Simulation summary

Q: What does DFT (r2SCAN) give for the orthorhombic RbSr₂TaO₅ (1 0 0) surface (space group Immm) (8.0 Å thick film)?
A: The surface energy γ is 0.85 J/m2.

Task: estimate the SevenNet-0 (machine-learned potential) result for the tetragonal MgSc₅Ni₄ (1 1 0) surface (space group P4/mmm) (8.9 Å thick film).
Answer: surface energy γ 1.06 J/m2

Task: estimate the DFT (PBEsol) result for the (100) surface of Sr2NiO3Cl (space group P4/nmm) (9.5 Å film).
Answer: surface energy γ 0.88 J/m2

Q: What does DFT (PBEsol) give for the rhombohedral Cd₅S₃Te₂ (11-20) surface (space group R3m) (6.4 Å thick film)?
A: The surface energy γ is 0.32 J/m2.

Task: estimate the DFT (PBEsol) result for the monoclinic TaMo (0 1 0) surface (space group C2/m) (4.5 Å thick film).
Answer: surface energy γ 2.99 J/m2

Task: estimate the BEEF-vdW result for the (110) surface of Rh4PtAl5 (space group P4/mmm) (4.2 Å film) (remark: doubtful: it includes the strain energy of another functional's geometry).
Answer: surface energy γ 1.82 J/m2

Task: estimate the hybrid DFT (HSE06) result for the tetragonal Fe₃Co₂ (1 1 0) surface (space group P4/mmm) (7.9 Å thick film) (remark: doubtful: it includes the strain energy of another functional's geometry).
Answer: surface energy γ 2.59 J/m2

Q: What does HISS give for the tetragonal SrAu₄ZnIn (1 0 0) surface (space group I-4m2) (10.6 Å thick film) (remark: doubtful: it includes the strain energy of another functional's geometry)?
A: The surface energy γ is 0.85 J/m2.

Task: estimate the DFT (PBEsol) result for the orthorhombic Nb₈Fe (0 1 0) surface (space group Fmmm) (19.4 Å thick film).
Answer: surface energy γ 2.55 J/m2

Task: estimate the DFT (r2SCAN) result for the (100) surface of Zr2AgAl2 (space group P4/mbm) (6.6 Å film).
Answer: surface energy γ 1.90 J/m2

Q: What does hybrid DFT (HSE06) give for the (110) surface of Y4IrAg3 (space group P4/mmm) (12.4 Å film) (remark: doubtful: it includes the strain energy of another functional's geometry)?
A: The surface energy γ is 1.01 J/m2.

Q: What does DFT (r2SCAN) give for the rhombohedral Co₆Pd (11-20) surface (space group R-3m) (6.3 Å thick film)?
A: The surface energy γ is 2.23 J/m2.

Task: estimate the HSEsol result for the tetragonal CaIr₂Zn₄ (1 0 1) surface (space group I4/mmm) (12.3 Å thick film) (remark: doubtful: it includes the strain energy of another functional's geometry).
Answer: surface energy γ 1.64 J/m2

Task: estimate the hybrid DFT (HSE06) result for the monoclinic WMo₁₀ (1 0 0) surface (space group C2/m) (4.8 Å thick film) (remark: doubtful: it includes the strain energy of another functional's geometry).
Answer: surface energy γ 3.37 J/m2

Task: estimate the DFT (PBEsol) result for the (010) surface of VCoGe (space group Pnma) (3.6 Å film).
Answer: surface energy γ 2.23 J/m2

Task: estimate the DFT-LDA result for the rhombohedral Co₂PdNi₂ (10-11) surface (space group R-3m) (8.8 Å thick film) (remark: doubtful: it includes the strain energy of another functional's geometry).
Answer: surface energy γ 2.54 J/m2